DFT results

Mg<sub>6</sub>Ir<sub>2</sub>Rh, film, in (0001) orientation,, about 8 Å thick (on the ordered crystal's own axes), with Hg for the outermost Mg by BLYP → work function Φ 3.88 eV
wurtzite-derived beryllium silicon nitride, (010)-oriented surface, 8.6 Å film by HLE17 → computed bandgap energy 4.01 eV
trigonal MgSc<sub>2</sub>SnO<sub>6</sub> [P-3m1], (10-10)-oriented surface, 5.8 Å film by HSE06 → surface energy per unit area 0.85 J m⁻²
SrRuAlO6 [P312], neutral O vacancy, 27-atom cell, from the pure elements by HSE06 (remark: doubtful: it includes the strain energy of another functional's geometry) → formation energy E<sub>f</sub> -0.73 eV